Simulation summary

With r2SCAN meta-GGA, we obtain for carbon on the oxygen site complexed with carbon on the oxygen site (C_O–C_O) in α-aluminium oxide (R-3c, rhombohedral) (charge +1, C1 symmetry, atom: one of the defect's two C, with 1 C and 3 Al as neighbours) a maximum eigenvalue of the atom's 3×3 on-site Hessian block (all other atoms frozen) of 53.2 eV/Å², an on-site force constant along the intermediate principal axis (all other atoms fixed) of 17.4 eV/Å² and an on-site force constant along the softest direction (all other atoms fixed) of 12.9 eV/Å².
Calculations on phosphorus on the silicon site complexed with a zirconium vacancy (P_Si–V_Zr) in zircon-type ZrSiO4 (charge -1, C1 symmetry, atom: the defect's O, with 1 O, 1 Si and 1 Zr as neighbours) with r2SCAN meta-GGA yield a maximum eigenvalue of the atom's 3×3 on-site Hessian block (all other atoms frozen) of 28.5 eV/Å², an on-site force constant along the intermediate principal axis (all other atoms fixed) of 21.9 eV/Å² and an on-site force constant along the softest direction (all other atoms fixed) of 5.90 eV/Å².
With r2SCAN meta-GGA, we obtain for N on P's site next to S on P's site in zinc-blende GaP (F-43m) (charge +1, Cs symmetry, atom: the defect's N, with 4 Ga as neighbours) a maximum eigenvalue of the atom's 3×3 on-site Hessian block (all other atoms frozen) of 12.5 eV/Å², an on-site force constant along the intermediate principal axis (all other atoms fixed) of 11.0 eV/Å² and an on-site force constant along the softest direction (all other atoms fixed) of 10.2 eV/Å².
With r2SCAN meta-GGA, we obtain for beryllium on the gallium site complexed with tin on the gallium site (Be_Ga–Sn_Ga) in beta-gallia (charge 0, at a 4-fold site of Ga and a 6-fold site of Ga, Cs symmetry, atom: the defect's Be, with 4 O as neighbours) a maximum eigenvalue of the atom's 3×3 on-site Hessian block (all other atoms frozen) of 17.0 eV/Å², an on-site force constant along the intermediate principal axis (all other atoms fixed) of 13.3 eV/Å² and an on-site force constant along the softest direction (all other atoms fixed) of 6.03 eV/Å².
Calculations on oxygen on the arsenic site complexed with a gallium vacancy (O_As–V_Ga) in zinc-blende gallium(III) arsenide (charge 0, C3v symmetry, atom: the defect's O, with 3 Ga as neighbours) with r2SCAN meta-GGA (remark: a nearby empty level may soften the modes too much; another spin is lower in r2SCAN) yield a maximum eigenvalue of the atom's 3×3 on-site Hessian block (all other atoms frozen) of 9.40 eV/Å², an on-site force constant along the intermediate principal axis (all other atoms fixed) of 9.35 eV/Å² and an on-site force constant along the softest direction (all other atoms fixed) of 3.92 eV/Å².
Calculations on a substitutional oxygen dopant complexed with a substitutional oxygen dopant (O_C–O_C) in diamond (carbon) (charge -2, C2h symmetry, atom: the other of the defect's two O, with 2 C as neighbours) with r2SCAN meta-GGA yield a maximum eigenvalue of the atom's 3×3 on-site Hessian block (all other atoms frozen) of 55.4 eV/Å², an on-site force constant along the intermediate principal axis (all other atoms fixed) of 36.2 eV/Å² and an on-site force constant along the softest direction (all other atoms fixed) of 11.8 eV/Å².
With r2SCAN meta-GGA, we obtain for carbon on the oxygen site complexed with tin on the indium site (C_O–Sn_In) in bixbyite indium sesquioxide (charge 0, C1 symmetry, atom: the defect's C, with 1 Sn and 3 In as neighbours) a maximum eigenvalue of the atom's 3×3 on-site Hessian block (all other atoms frozen) of 22.4 eV/Å², an on-site force constant along the intermediate principal axis (all other atoms fixed) of 14.5 eV/Å² and an on-site force constant along the softest direction (all other atoms fixed) of 8.16 eV/Å².
With r2SCAN meta-GGA, we obtain for Sc on Hf's site next to Si on Hf's site in HfZrO4 (Pc) (polar orthorhombic phase, Hf and Zr in alternate (001) planes, charge -1, C1 symmetry, atom: the defect's Si, with 4 O as neighbours) (remark: the structure may be metastable in r2SCAN) a maximum eigenvalue of the atom's 3×3 on-site Hessian block (all other atoms frozen) of 40.7 eV/Å², an on-site force constant along the intermediate principal axis (all other atoms fixed) of 36.4 eV/Å² and an on-site force constant along the softest direction (all other atoms fixed) of 26.0 eV/Å².